Crystal  Space group  Theory  Remark  net magnetization [μ_B/atom]
PbS  P4/nmm, tetragonal  r²SCAN+rVV10  -  0.0
Mn<sub>2</sub>Sr<sub>2</sub>O<sub>5</sub>  Pbam, orthorhombic  r²SCAN+U+rVV10  -  0.0
Li<sub>2</sub>C<sub>3</sub>Se  P-3m1, trigonal  r2SCAN  -  0.0
MnCsO<sub>2</sub>  C2/c, monoclinic  r²SCAN+U  -  0.0
WZrLi<sub>2</sub>N<sub>4</sub>  I-4, tetragonal  r2SCAN  -  0.0
CdCaS<sub>2</sub>  F-43m, cubic  r2SCAN  -  0.0
Cs2NiO2(O2)  C2/m  r²SCAN+U  -  0.0
Lu3H2O3F  P42mc  r²SCAN+rVV10  -  0.0
Sc<sub>3</sub>YS<sub>6</sub>  C2/m, monoclinic  r2SCAN  -  0.0
AlGdO<sub>3</sub>  I4/mcm, tetragonal  r2SCAN  -  0.0
Ag<sub>2</sub>Rb<sub>2</sub>F<sub>5</sub>  P4/mmm, tetragonal  r2SCAN  the magnetic order is undecided  0.0
Na2CuFe2O6  C2  r²SCAN+U  -  0.0
Al<sub>3</sub>CoHf<sub>2</sub>  R-3m, rhombohedral  r2SCAN  -  0.0
CdGeO<sub>3</sub>  C222, orthorhombic  r2SCAN  -  0.0
AlB4O6N  F-43m  r2SCAN  -  0.0
Ga<sub>4</sub>MnLi  P4<sub>2</sub>/mmc, tetragonal  r2SCAN  -  0.0
TaCsF<sub>6</sub>  F-43m, cubic  r2SCAN  -  0.0
Fe<sub>2</sub>MnSb<sub>2</sub>O<sub>10</sub>  C2, monoclinic  r²SCAN+U  the magnetic order is undecided  0.0
CaZr(BO3)2  R-3c  r2SCAN  -  0.0
CrTiP  P-62m, hexagonal  r2SCAN  -  0.1
Pt<sub>3</sub>Ni<sub>3</sub>Fe<sub>2</sub>  R-3m, rhombohedral  r2SCAN  -  1.3
AgCsTe<sub>2</sub>  I4/mmm, tetragonal  r²SCAN+rVV10  -  0.0
OsCoAs<sub>4</sub>  P2/m, monoclinic  r2SCAN  -  0.0
VSnCsSe<sub>4</sub>  P2<sub>1</sub>, monoclinic  r²SCAN+rVV10  -  0.0